| Crystal | System | Theory | Remark | Defect-induced shift of the same atom's O K-edge onset [eV] | O K-edge absorption centroid shift relative to the same atom without the defect [eV] |
|---|---|---|---|---|---|
| InGaZnO4 in the amorphous phase | O atom (neighbours Zn at 1.99 Å (which has 4 O), In at 2.15 Å (4 O), In at 2.18 Å (5 O), In at 2.34 Å (6 O); 1.94 Å from the defect) at an O vacancy (charge +2; the missing O was bonded to 2 In and 2 Zn; nearest metals Zn at 2.0 Å, In at 2.2 Å, In at 2.5 Å, Zn at 2.6 Å and Ga at 3.1 Å) | LAK with a full core hole on r2SCAN geometries | such values missed their lab check; a learned potential made the glass; includes a lasting rearrangement of the glass | -0.13 | -0.17 |